First-principles data

Li2AuGa (space group F-43m), (111) top surface, current in that plane and perpendicular to [10-1], single crystal with fully diffuse surfaces by r2SCAN + a Boltzmann size-effect model (remark: not checked against measurements; its bulk resistivity comes from a calculation that missed its lab check) => resistivity of a 5 nm wide square wire at 295 K 25.5 μΩ-cm, resistivity of a 10 nm wide square wire at 295 K 16.8 μΩ-cm, resistivity of a 20 nm wide square wire at 295 K 12.5 μΩ-cm